Calculated properties

CdIn2GeO6 [P-6m2] by r2SCAN (remark: doubtful: it includes the strain energy of another functional's geometry) => formation energy from the elements -1.50 eV per atom
GaVC2 [P6_3mc] by RPBE (remark: doubtful: it includes the strain energy of another functional's geometry) => formation energy from the elements 0.36 eV per atom
MoP [I4_1md] by PET-MAD-S 1.6 (machine-learned potential) => formation energy from the elements -0.66 eV per atom
IrAl2 [Fm-3m] by r2SCAN => formation energy from the elements -0.80 eV per atom
BaRhFeO4 [Pmmn] by PBE+U => formation energy from the elements -1.95 eV per atom
rock-salt BaS [Fm-3m] by MACE-MPA-0 (machine-learned potential) => formation energy from the elements -2.08 eV per atom; vs measured: formation enthalpy = -464 kJ/mol (298 K)
RbNi4In6 [P-6m2] by r2SCAN => formation energy from the elements -0.07 eV per atom
Sr2NbPbO6 [P4/mmm] by LDA => formation energy from the elements -2.68 eV per atom